Computed values

Compound	Space group	Theory	Calculated E_g (direct) [eV]
KBiO₂	C2/c	hybrid DFT (HSE06)	2.62
Lu₂OF₄	Pmma	DFT (r2SCAN)	4.58